Simulation summary

RPBE run on Pt, Pt-vacancy-assisted migration of Pt-site Ag, path: the lowest for long-range travel (remark: a rival form or path lies close; the same calculation in PBEsol missed its lab check) finished: lowest principal value of the saddle's elastic dipole less the ground state's orientation average (positive if it expands the crystal) = -0.7 eV, middle principal value of the saddle's elastic dipole less the ground state's orientation average (positive if it expands the crystal) = 3.2 eV, highest principal value of the saddle's elastic dipole less the ground state's orientation average (positive if it expands the crystal) = 9.2 eV
harmonic transition-state theory on rev-vdW-DF2 run on SiH3F* → SiH2F* + H* on Co/Si-terminated CoSi2(110) (remark: this method missed its lab check on barriers; it probably has a faster way to split; a reactant or product has no intact minimum) finished: log10 of the backward rate constant in s⁻¹ (300 °C, per site at unit coverages) = 1.8
ωB97M-V//ωB97X-D3(BJ) run on gas-phase abstraction Ru(PhEt)(chd) + F → Ru(cyclo[CH2CHCHCHCHCH])(PhEt) + HF, PhEt: ethylbenzene, chd: 1,3-cyclohexadiene (remark: this method missed its lab check on activation energies) finished: activation enthalpy at 298 K (from separated reactants, doublet path) = -171.9 kJ/mol
PBEsol ΔSCF on HSE06 geometries run on Si4O5N2/Si(001) interface, O atom (bonded to 2 Si at 1.62 Å with an angle of 175°; 4.9 Å from the defect's centre; 0.5 Å into the amorphous Si4O5N2 from the interface) at an O vacancy (charge 0; 4.7 Å into the amorphous Si4O5N2 from the interface) in a stack (remark: atoms' shifts narrowly missed their lab check; one small model of the interface) finished: core-level O 1s binding-energy shift (relative to the mean line inside the amorphous Si4O5N2 without the defect) = -0.69 eV, initial-state part of the O 1s shift (relative to the mean line inside the amorphous Si4O5N2 without the defect) = -0.02 eV, final-state (screening) part of the O 1s shift (relative to the mean line inside the amorphous Si4O5N2 without the defect) = -0.67 eV